Simulation summary

| formula | space group | functional | result |
|---|---|---|---|
| trigonal BaGe4O9 | P321 | r2SCAN meta-GGA | one-dimensional rms displacement of Ba atoms at 0 K 0.040 Å; one-dimensional rms displacement of Ge atoms at 0 K 0.035 Å; one-dimensional rms displacement of O atoms at 0 K 0.057 Å |
| monoclinic Cu2BS3 | Cc | r2SCAN meta-GGA | one-dimensional rms displacement of Cu atoms at 0 K 0.047 Å; one-dimensional rms displacement of B atoms at 0 K 0.059 Å; one-dimensional rms displacement of S atoms at 0 K 0.046 Å |
| Mg5SeS4 | I4/mmm | r2SCAN meta-GGA | one-dimensional rms displacement of Mg atoms at 0 K 0.060 Å; one-dimensional rms displacement of Se atoms at 0 K 0.041 Å; one-dimensional rms displacement of S atoms at 0 K 0.051 Å |
| rhombohedral SrCeN2 | R-3m | r2SCAN meta-GGA | one-dimensional rms displacement of Sr atoms at 0 K 0.040 Å; one-dimensional rms displacement of Ce atoms at 0 K 0.031 Å; one-dimensional rms displacement of N atoms at 0 K 0.065 Å |
| orthorhombic YSi3N5 | P2_12_12_1 | r2SCAN meta-GGA | one-dimensional rms displacement of Y atoms at 0 K 0.038 Å; one-dimensional rms displacement of Si atoms at 0 K 0.039 Å; one-dimensional rms displacement of N atoms at 0 K 0.053 Å |
| tetragonal Be3P2 | P4_2/nmc | r2SCAN meta-GGA | one-dimensional rms displacement of Be atoms at 0 K 0.071 Å; one-dimensional rms displacement of P atoms at 0 K 0.048 Å |
| RbZn2(HPO4)(PO4) | P-1 | r2SCAN meta-GGA | one-dimensional rms displacement of Rb atoms at 0 K 0.054 Å; one-dimensional rms displacement of Zn atoms at 0 K 0.046 Å; one-dimensional rms displacement of H atoms at 0 K 0.127 Å; one-dimensional rms displacement of P atoms at 0 K 0.045 Å; one-dimensional rms displacement of O atoms at 0 K 0.067 Å |
| rhombohedral InSbTe3 | R3m | r2SCAN+rVV10 | one-dimensional rms displacement of In atoms at 0 K 0.047 Å; one-dimensional rms displacement of Sb atoms at 0 K 0.043 Å; one-dimensional rms displacement of Te atoms at 0 K 0.042 Å |
| hexagonal Ba3Rh2ZrO9 | P6_3/mmc | r2SCAN meta-GGA | one-dimensional rms displacement of Ba atoms at 0 K 0.037 Å; one-dimensional rms displacement of Rh atoms at 0 K 0.029 Å; one-dimensional rms displacement of Zr atoms at 0 K 0.032 Å; one-dimensional rms displacement of O atoms at 0 K 0.059 Å |
| rhombohedral NaSr3RhO6 | R-3c | r2SCAN meta-GGA | one-dimensional rms displacement of Na atoms at 0 K 0.059 Å; one-dimensional rms displacement of Sr atoms at 0 K 0.039 Å; one-dimensional rms displacement of Rh atoms at 0 K 0.030 Å; one-dimensional rms displacement of O atoms at 0 K 0.058 Å |
| trigonal AlGeSe3 | P-31m | r2SCAN+rVV10 | one-dimensional rms displacement of Al atoms at 0 K 0.056 Å; one-dimensional rms displacement of Ge atoms at 0 K 0.041 Å; one-dimensional rms displacement of Se atoms at 0 K 0.043 Å |
| rhombohedral Sr3Mn2O6 | R-3c | r2SCAN+U | one-dimensional rms displacement of Sr atoms at 0 K 0.038 Å; one-dimensional rms displacement of Mn atoms at 0 K 0.039 Å; one-dimensional rms displacement of O atoms at 0 K 0.056 Å |
| trigonal TlPt2Se3 | P-3m1 | r2SCAN meta-GGA | one-dimensional rms displacement of Tl atoms at 0 K 0.042 Å; one-dimensional rms displacement of Pt atoms at 0 K 0.033 Å; one-dimensional rms displacement of Se atoms at 0 K 0.040 Å |
| monoclinic Sc3SiSe2 | C2/c | r2SCAN meta-GGA | one-dimensional rms displacement of Sc atoms at 0 K 0.047 Å; one-dimensional rms displacement of Si atoms at 0 K 0.048 Å; one-dimensional rms displacement of Se atoms at 0 K 0.040 Å |
| tetragonal BaAlGeF | P4/nmm | r2SCAN meta-GGA | one-dimensional rms displacement of Ba atoms at 0 K 0.039 Å; one-dimensional rms displacement of Al atoms at 0 K 0.055 Å; one-dimensional rms displacement of Ge atoms at 0 K 0.043 Å; one-dimensional rms displacement of F atoms at 0 K 0.065 Å |
| monoclinic Ga2SeS2 | Cc | r2SCAN meta-GGA | one-dimensional rms displacement of Ga atoms at 0 K 0.045 Å; one-dimensional rms displacement of Se atoms at 0 K 0.043 Å; one-dimensional rms displacement of S atoms at 0 K 0.055 Å |
| orthorhombic Tb3SbO7 | Cmcm | r2SCAN meta-GGA | one-dimensional rms displacement of Tb atoms at 0 K 0.032 Å; one-dimensional rms displacement of Sb atoms at 0 K 0.027 Å; one-dimensional rms displacement of O atoms at 0 K 0.056 Å |
| trigonal Ca3ZnGe5O14 | P321 | r2SCAN meta-GGA | one-dimensional rms displacement of Ca atoms at 0 K 0.051 Å; one-dimensional rms displacement of Zn atoms at 0 K 0.043 Å; one-dimensional rms displacement of Ge atoms at 0 K 0.038 Å; one-dimensional rms displacement of O atoms at 0 K 0.060 Å |
| orthorhombic PdSeO3 | Pnma | r2SCAN meta-GGA | one-dimensional rms displacement of Pd atoms at 0 K 0.036 Å; one-dimensional rms displacement of Se atoms at 0 K 0.038 Å; one-dimensional rms displacement of O atoms at 0 K 0.061 Å |
| Ba3Sc2H2O5 | I4/mmm | r2SCAN meta-GGA | one-dimensional rms displacement of Ba atoms at 0 K 0.037 Å; one-dimensional rms displacement of Sc atoms at 0 K 0.040 Å; one-dimensional rms displacement of O atoms at 0 K 0.062 Å; one-dimensional rms displacement of H atoms at 0 K 0.162 Å |
| rhombohedral Rb2Cd(CO3)2 | R-3m | r2SCAN meta-GGA | one-dimensional rms displacement of Rb atoms at 0 K 0.050 Å; one-dimensional rms displacement of Cd atoms at 0 K 0.041 Å; one-dimensional rms displacement of C atoms at 0 K 0.055 Å; one-dimensional rms displacement of O atoms at 0 K 0.069 Å |
| Li2PdO2 | Immm | r2SCAN meta-GGA | one-dimensional rms displacement of Li atoms at 0 K 0.082 Å; one-dimensional rms displacement of Pd atoms at 0 K 0.034 Å; one-dimensional rms displacement of O atoms at 0 K 0.054 Å |
| orthorhombic AlSiP3 | Pnma | r2SCAN meta-GGA | one-dimensional rms displacement of Al atoms at 0 K 0.054 Å; one-dimensional rms displacement of Si atoms at 0 K 0.047 Å; one-dimensional rms displacement of P atoms at 0 K 0.046 Å |
| rhombohedral Eu2PI | R-3m | r2SCAN+rVV10 | one-dimensional rms displacement of Eu atoms at 0 K 0.038 Å; one-dimensional rms displacement of P atoms at 0 K 0.053 Å; one-dimensional rms displacement of I atoms at 0 K 0.043 Å |
| cubic Cs2SiF6 | Fm-3m | r2SCAN meta-GGA | one-dimensional rms displacement of Cs atoms at 0 K 0.049 Å; one-dimensional rms displacement of Si atoms at 0 K 0.051 Å; one-dimensional rms displacement of F atoms at 0 K 0.071 Å |
| Sr2V2O7 | P-1 | r2SCAN meta-GGA | one-dimensional rms displacement of Sr atoms at 0 K 0.042 Å; one-dimensional rms displacement of V atoms at 0 K 0.040 Å; one-dimensional rms displacement of O atoms at 0 K 0.063 Å |
| monoclinic ZnNiScO4 | C2/c | r2SCAN+U | one-dimensional rms displacement of Zn atoms at 0 K 0.041 Å; one-dimensional rms displacement of Ni atoms at 0 K 0.036 Å; one-dimensional rms displacement of Sc atoms at 0 K 0.041 Å; one-dimensional rms displacement of O atoms at 0 K 0.053 Å |
| orthorhombic CrBON | Pmc2_1 | r2SCAN meta-GGA | one-dimensional rms displacement of Cr atoms at 0 K 0.039 Å; one-dimensional rms displacement of B atoms at 0 K 0.051 Å; one-dimensional rms displacement of O atoms at 0 K 0.049 Å; one-dimensional rms displacement of N atoms at 0 K 0.046 Å |
| cubic CuCo4AlSe8 | F-43m | r2SCAN meta-GGA | one-dimensional rms displacement of Cu atoms at 0 K 0.047 Å; one-dimensional rms displacement of Co atoms at 0 K 0.037 Å; one-dimensional rms displacement of Al atoms at 0 K 0.049 Å; one-dimensional rms displacement of Se atoms at 0 K 0.037 Å |
| orthorhombic BaCaAl4O8 | Imm2 | r2SCAN meta-GGA | one-dimensional rms displacement of Ba atoms at 0 K 0.039 Å; one-dimensional rms displacement of Ca atoms at 0 K 0.049 Å; one-dimensional rms displacement of Al atoms at 0 K 0.043 Å; one-dimensional rms displacement of O atoms at 0 K 0.057 Å |
| BaSeS3 | Pnma | r2SCAN+rVV10 | one-dimensional rms displacement of Ba atoms at 0 K 0.043 Å; one-dimensional rms displacement of Se atoms at 0 K 0.043 Å; one-dimensional rms displacement of S atoms at 0 K 0.059 Å |
| tetragonal Ag2MgSiTe4 | I-42m | r2SCAN+rVV10 | one-dimensional rms displacement of Ag atoms at 0 K 0.055 Å; one-dimensional rms displacement of Mg atoms at 0 K 0.066 Å; one-dimensional rms displacement of Si atoms at 0 K 0.052 Å; one-dimensional rms displacement of Te atoms at 0 K 0.044 Å |